At the r2SCAN molecular dynamics level, the recoil ejection of SiBr from the surface of Si(100)-(2×1):H surface (one H per dimer atom) after substitution of Br for H at 1.7 sites/nm² (19.06 eV of recoil energy imparted along the outward normal to the entire SiBr moiety, attached via 3 Si–Si bonds with its Si lying 2.08 Å beneath the topmost atom, 1.18 nm² simulation cell, 0 K, single run) shows an exit angle relative to the surface normal as the silicon breaks free of 46 deg, an in-plane kinetic energy of Si on leaving the surface of 0.27 eV, an instantaneous kinetic energy of the substrate atoms as the Si breaks clear of 0.82 eV and a max. displacement in the slab as the Si gets clear of 0.79 angstrom. At the r2SCAN molecular dynamics level, the recoil ejection of WO from the surface of clean (001) surface of monoclinic WO$_3$ (13.67 eV of recoil energy imparted along the outward normal to the entire WO moiety, attached via 5 W–O bonds with its W lying 1.65 Å beneath the topmost atom, 1.08 nm² simulation cell, 0 K, single run) (remark: may be off, as the trajectory didn't conserve energy well) shows a WO$_3$ desorption angle, measured from the normal as it comes clear of 22 deg, an in-plane centre-of-mass kinetic energy of the WO$_3$ group as it comes free of 0.20 eV, a kinetic energy of the WO$_3$ group about its centre of mass as it comes free of 0.08 eV, an E$_{kin}$ of the slab at the instant the ejected WO$_3$ clears the surface of 1.98 eV and a largest displacement of any substrate atom when the WO$_3$ fragment breaks free of the surface of 2.96 angstrom. At the r2SCAN molecular dynamics level, the recoil ejection of HfCl from the surface of ($\bar{1}$11) surface of monoclinic HfO$_2$, originally clean, then Cl-substituted (O replaced by 2 Cl, 0.8 per nm²) (single trajectory, E$_{recoil}$ = 19.6 eV, HfCl with its bridging ligands kicked collectively along the outward normal, 5 Hf–O + 1 Hf–Cl + 1 Cl–Hf bonds to the surface, Hf depth 1.77 Å below the top atom, cell area 1.31 nm², 0 K) (remark: may be off, as the trajectory didn't conserve energy well) shows a HfCl$_2$O desorption angle, measured from the normal as it comes clear of 44 deg, an in-plane centre-of-mass kinetic energy of the HfCl$_2$O group as it comes free of 0.73 eV, a kinetic energy of the HfCl$_2$O group about its centre of mass as it comes free of 2.96 eV, an E$_{kin}$ of the slab at the instant the ejected HfCl$_2$O clears the surface of 2.39 eV and a largest displacement of any substrate atom when the HfCl$_2$O fragment breaks free of the surface of 1.05 angstrom. According to r2SCAN molecular dynamics, the recoil ejection of Zn from the surface of fluorinated wurtzite ZnO(0001), with 5.6 bridging F per nm² (kick along the outward normal to the Zn atom, which has 3 Zn-O and 2 Zn-F bonds to the surface and lies 1.10 Å below the highest atom, 1.08 nm² cell at 0 K, one trajectory after a recoil of 5.727 eV) has a ZnF$_2$ desorption angle, measured from the normal as it comes clear of 12 deg, an in-plane centre-of-mass kinetic energy of the ZnF$_2$ group as it comes free of 0.01 eV, a kinetic energy of the ZnF$_2$ group about its centre of mass as it comes free of 0.09 eV, an E$_{kin}$ of the slab at the instant the ejected ZnF$_2$ clears the surface of 0.41 eV and a largest displacement of any substrate atom when the ZnF$_2$ fragment breaks free of the surface of 0.44 angstrom. According to r2SCAN molecular dynamics, the recoil ejection of AlCl(OH2) from the surface of rearranged form of amorphous Al2O3 with OH, then modified (added HCl: 3.6 per nm²) (kick along the outward normal to the group AlCl(OH2) as a whole, which has 3 Al-O bonds to the surface and whose Al lies 1.47 Å below the highest atom, 1.11 nm² cell at 0 K, one trajectory after a recoil of 10.38 eV) (remark: may be off, as the trajectory didn't conserve energy well; a learned potential made the glass) has an AlCl(OH)$_2$ desorption angle, measured from the normal as it comes clear of 54 deg, an in-plane centre-of-mass kinetic energy of the AlCl(OH)$_2$ group as it comes free of 0.85 eV, a kinetic energy of the AlCl(OH)$_2$ group about its centre of mass as it comes free of 1.50 eV, an E$_{kin}$ of the slab at the instant the ejected AlCl(OH)$_2$ clears the surface of 2.40 eV and a largest displacement of any substrate atom when the AlCl(OH)$_2$ fragment breaks free of the surface of 3.07 angstrom.